First-principles data

bare C54-TiSi2(001), Sn atom (in Cl2Sn; bonded to 2 Cl, and to 2 Si and 2 Ti of the surface) of reacted SnCl4 (split into Cl2Sn (on Si and Ti) and 2 × Cl (on Ti)), coverage 0.64 per nm² | r2SCAN ΔSCF on r2SCAN+rVV10 geometries (remark: not checked against measurements; the thin slab distorts; the surface is metastable, as it has a lower form; other products may be lower) | XPS chemical shift of Sn 3d5/2 vs. Sn bonded to 4 Cl in SnCl4(g) (adsorbate-free surface work function added): -5.93 eV | Sn 3d5/2 binding-energy shift excluding final-state relaxation, with the pre-adsorption surface work function added (reference: Sn bonded to 4 Cl in gas-phase SnCl4): -3.00 eV | final-state (FS) term of the Sn 3d5/2 CLS (ref. Sn bound to 4 Cl in SnCl4 gas, adsorbate-free surface WF added): -2.93 eV
hydroxylated w-ZnO(0001) with a bridging OH coverage of 5.6 nm⁻², Sn atom (in C3H9O3Sn; bonded to 3 O, and to 2 O of the surface) of the adsorbed product of the step O-H* + Sn(OMe)4 → O-Sn(OMe)3* + MeOH, coverage = 0.92/nm2 | PBEsol ΔSCF on r2SCAN+rVV10 geometries (remark: not checked against measurements; the slab has an unscreened polarization field; the product may have lower forms) | core-level Sn 3d5/2 binding-energy shift (relative to Sn bonded to 4 O in gaseous Sn(OMe)4): -3.22 eV